First-principles data

| Compound | Space group | Method | Result |
|---|---|---|---|
| Cl2 H1 K3 O6 Pd1 S2 | Cmc2_1, no. 36 | DFT-r2SCAN | S NQCC (absolute value) 14.8 MHz; highest S NQR frequency 7.64 MHz; zz component of the Cl electric-field-gradient tensor in its principal axis system 12.9 ×10²¹ V/m²; asymmetry parameter of the electric field gradient at Cl 0.23; Cl NQCC (absolute value) 25.5 MHz; highest Cl NQR frequency 12.9 MHz |
| Ga3 Sb3 Y10 | P-62m, no. 189 | DFT-r2SCAN | Sb NQCC (absolute value) 131 MHz; highest Sb NQR frequency 38.4 MHz |